{"formula": "PbGe7", "sg": "P3m1", "xc": "SevenNet-0 (machine-learned potential)", "lowest optical phonon at the zone centre (negative if imaginary) [cm⁻¹]": 22.95}
{"formula": "MgZn2O3", "sg": "I-4m2", "case": "+2.4% equibiaxial strain in (001)", "xc": "rigid-ion Morse (force field)", "lowest optical phonon at the zone centre (negative if imaginary) [cm⁻¹]": 150.3}
{"formula": "GaBN2", "sg": "R3m", "xc": "WC", "lowest optical phonon at the zone centre (negative if imaginary) [cm⁻¹]": 252.2}
{"formula": "NaSr2SiI", "sg": "P4mm", "case": "+4.5% shear strain between [100] and [001]", "xc": "GGA-PBEsol", "lowest optical phonon at the zone centre (negative if imaginary) [cm⁻¹]": 41.25}